First-principles data

crystal; space group; system; functional; result
Zr3Sb4; I4/mmm; Si(Sb) (next to 4 Sb and 6 Zr), 12.5% Si doping; DFT (r2SCAN); "lattice parameter a 3.819 angstrom; cell parameter along the c axis 22.08 angstrom; mean dopant–neighbour distance over the 10 closest atoms 3.149 angstrom; ΔV/V (per-atom volumes) -3.499 %"
Sn2SiGe2; Cm; -; DFT (r2SCAN); "lattice parameter a 21.98 angstrom; unit-cell parameter b 4.223 angstrom; cell parameter along the c axis 5.983 angstrom; angle β between the conventional lattice vectors a and c 105.5 degrees"
Sc3Pd2; R-3; -; DFT (r2SCAN); "lattice parameter a 8.231 angstrom; cell parameter along the c axis 15.35 angstrom"
Zr2Ti4NbN7; Immm; Mn(Ti) (site 1 of 2), 12.5% Mn doping; DFT (r2SCAN); "lattice parameter a 3.092 angstrom; unit-cell parameter b 4.386 angstrom; cell parameter along the c axis 21.69 angstrom; mean dopant–neighbour distance over the 6 closest atoms 2.213 angstrom; ΔV/V (per-atom volumes) 0.643 %"
pyrite-type GeN2; -; Mg(Ge), 6.25% Mg doping; DFT (r2SCAN); "lattice parameter a 4.699 angstrom; mean dopant–neighbour distance over the 6 closest atoms 2.095 angstrom; ΔV/V (per-atom volumes) 1.037 %"
I; C2; -; rVV10; "lattice parameter a 7.731 angstrom; unit-cell parameter b 4.470 angstrom; cell parameter along the c axis 14.81 angstrom"
TaNb3AsP3; Cm; -; DFT (r2SCAN); "lattice parameter a 15.30 angstrom; unit-cell parameter b 3.373 angstrom; cell parameter along the c axis 12.00 angstrom"
Y2Sc5InN8; P4/mmm; -; DFT (r2SCAN); "lattice parameter a 4.645 angstrom; cell parameter along the c axis 9.216 angstrom"
Co2Cu2Al3; Cm; -; DFT (r2SCAN); "lattice parameter a 9.099 angstrom; unit-cell parameter b 3.056 angstrom; cell parameter along the c axis 6.326 angstrom"
In2S2Te; I41md; -; DFT (PBEsol); "lattice parameter a 7.537 angstrom; cell parameter along the c axis 10.95 angstrom"
stannite Cu2CdGeSe4; I-42m; Hf(Cu), 1 of 8 replaced; DFT (r2SCAN); "lattice parameter a 5.809 angstrom; cell parameter along the c axis 11.48 angstrom; mean dopant–neighbour distance over the 4 closest atoms 2.532 angstrom; ΔV/V (per-atom volumes) 4.865 %"
NiAu5; C2/m; -; DFT (r2SCAN); "lattice parameter a 9.665 angstrom; unit-cell parameter b 2.954 angstrom; cell parameter along the c axis 7.467 angstrom; theoretical density 17.61 g/cm3; average distance from each atom to its closest neighbor 2.701 angstrom; angle β between the conventional lattice vectors a and c 112.6 degrees"